DFT results

Task: estimate the ωB97X-D3(BJ) result for the reactant complex of the gas-phase reaction Ru(tmm)(CO)2 + Si(OOH)(OSiH3)3 → RuH(OOSi(OSiH3)3)(tmm)(CO)2 (singlet; second reactant: a molecular model of a hydroperoxide; surface modeled: silica; tmm: trimethylenemethane).
Answer: C-Si MBO (additional reactant–reactant bond) 0.15 and sum of Hirshfeld charges on the atoms of the first reactant 0.17 e

Task: estimate the ωB97X-D3(BJ) result for the reactant complex of the gas-phase reaction Mo(MeCp)(CO)(NO) + B(OH)(OSiH3)2 → MoH(OB(OSiH3)2)(MeCp)(CO)(NO) (singlet; second reactant: a molecular model of boron's hydroxyl; surface modeled: silica).
Answer: C-Si MBO (additional reactant–reactant bond) 0.13 and sum of Hirshfeld charges on the atoms of the first reactant 0.19 e